First-principles data

Within DFT-PBEsol, ZrGe2N4 (Cc) is found to have a K0 of 155 GPa.